First-principles data

According to r²SCAN, monoclinic AlIn3Au2Ca2 (space group Cm, monoclinic) has a shortest Au–Al bond length of 2.63 Å, a shortest Au–In bond length of 2.81 Å and a shortest Ca–Au bond length of 3.00 Å.

According to r²SCAN, Sr2Pt7Al12 (space group P-6) has a theoretical E_gap of 0.00 eV.

According to r²SCAN, orthorhombic Sc2SiP (space group Cmcm, orthorhombic) has a single-crystal elastic constant C11 of 185 GPa, a single-crystal elastic constant C12 of 52.5 GPa, a single-crystal elastic constant C13 of 72.8 GPa, a single-crystal elastic constant C22 of 202 GPa, a single-crystal elastic constant C23 of 34.2 GPa and a single-crystal elastic constant C33 of 198 GPa.

At the r²SCAN+rVV10 level, monoclinic PuI2Cl6 (space group C2/c, monoclinic) shows a depth of the opposite-spin VBM below the overall VBM of 0.00 eV and an onset of opposite-spin states above the bottom of the conduction band of 1.23 eV.

According to HSE06, monoclinic TlK2TeS (space group P21/m, monoclinic) has a theoretical electronic band gap E_g with SOC included of 0.00 eV.

At the r²SCAN level, rhombohedral In2Pd3Se2 (space group R-3m, rhombohedral) shows an absorption cross section per unit volume of a small sphere in water from 400 to 700 nm of 19 μm²/μm³ and an absorption cross section per unit volume of a small sphere in water from 700 to 1350 nm of 8.1 μm²/μm³.

At the r²SCAN level, orthorhombic Rh2SrB2 (space group Fddd, orthorhombic) shows an interband part of Im ε(ω) at a photon energy of 0.5 eV of 33, an interband part of Im ε(ω) at a photon energy of 0.75 eV of 26, an interband part of Im ε(ω) at a photon energy of 1 eV of 31, an interband part of Im ε(ω) at a photon energy of 1.25 eV of 19, an interband part of Im ε(ω) at a photon energy of 1.5 eV of 14 and an interband part of Im ε(ω) at a photon energy of 2 eV of 19.

According to r²SCAN+rVV10, monoclinic C2H2N4O3 (space group P21/c, monoclinic) has a single-crystal elastic constant C11 of 70.4 GPa, a single-crystal elastic constant C12 of 16.7 GPa, a single-crystal elastic constant C13 of 7.2 GPa, a single-crystal elastic constant C22 of 23.7 GPa, a single-crystal elastic constant C23 of 19.4 GPa and a single-crystal elastic constant C33 of 28.0 GPa.

According to r²SCAN, orthorhombic Fe6ZrHf5 (space group Cmmm, orthorhombic) has an average net Bader charge per Hf atom of 1.27 e, an average net Bader charge per Zr atom of 1.30 e and an average net Bader charge per Fe atom of -1.27 e.

At the r²SCAN+U level, monoclinic NpFr3F7 (space group Cm, monoclinic) shows a local magnetic moment on Np of 2.60 μB.

At the r²SCAN+U level, trigonal SnMn2F6 (space group P-31m, trigonal) shows an incompressibility of 66 GPa.

At the r²SCAN+rVV10 level, C2H8Br2CdN4S2 (space group Pnma) shows a magnitude of the S quadrupole coupling constant of 34.7 MHz and a highest pure quadrupole resonance frequency of sulfur of 17.6 MHz.